DFT results

With DFT-r2SCAN, we obtain for interstitial O near the interfaces of SiO2 on 4H-SiC(0001) and (000-1) (interface 2, 4H-SiC(000-1) (C face) against a-SiO2, site 5.0 Å into the SiO2, nearest neighbours 2 Si for charge 0 and 2 Si for charge -2) (remark: one site in one model; shallow levels aren't counted; includes a wider rearrangement of the stack; the defect moves or rebonds away from this site; its depth differs with its charge) a favored charge state with the Fermi energy at the 4H-SiC VBM of 0.00 e and a stable charge state for EF at the 4H-SiC conduction band minimum of -2 e.